Simulation summary

W2HfTiSi2Ge6 (space group C2) by PBEsol → cell volume per atom 15.3 A^3/atom
intermetallic Ta$_2$NbW$_9$ (space group Immm) by r2SCAN → cell volume per atom 16.3 A^3/atom